Calculated properties

We ran r2SCAN on Eu2FeH6 (Fm-3m) (+1% biaxial strain in the (001) plane, other dimensions held) and found that its magnetic moment is 1.56 μB/atom. When SnNiAg2S4 (#42) is calculated with r2SCAN, the magnetic moment is 0.00 μB/atom. When Pb2Mn (#140) ([110]–[001] shear strain: +1.5%) is calculated with MS1, the magnetic moment is 0.00 μB/atom. We ran vdW-DF2 on γ′-trinickel aluminide (#221) and found that its magnetic moment is 0.17 μB/atom. Experiment gives Ni3Al (Pm-3m) a saturation moment per atom of 0.0575 μB (L12). We ran LDA on AlCo7 (#225) and found that its magnetic moment is 1.16 μB/atom. When CuNi2Co (#123) is calculated with PBEsol, the magnetic moment is 0.67 μB/atom. When Al3Fe4 (#139) (uniaxial strain ε = +3% along [001]) is calculated with r2SCAN, the magnetic moment is 1.34 μB/atom. When Co8Sn (I4/mmm) is calculated with r2SCAN+rVV10, the magnetic moment is 1.56 μB/atom. We ran r2SCAN on MnCaF6 (#148) (+1.5% biaxial strain in (0001), no Poisson relaxation) (remark: doubtful: it relaxed to a cell whose proportions differ from the given one's by over 8%) and found that its magnetic moment is 0.38 μB/atom. When PdCo4Fe (#156) is calculated with r2SCAN, the magnetic moment is 1.74 μB/atom. When NiMnCo2B2 (#42) ([001]–[100] shear strain: +0.75%) is calculated with r2SCAN+rVV10, the magnetic moment is 1.08 μB/atom. We ran optB88-vdW on PbTiZrO2 (#63) and found that its magnetic moment is 0.14 μB/atom. We ran optB88-vdW on NiMgO2 (#47) and found that its magnetic moment is 0.00 μB/atom. When MnMo2Fe (#216) is calculated with r2SCAN, the magnetic moment is 1.03 μB/atom. When Ti4Co3Cu (Pmmm) is calculated with TPSS, the magnetic moment is 0.24 μB/atom. We ran PBEsol on Ti2WO6 (#5) and found that its magnetic moment is 0.14 μB/atom.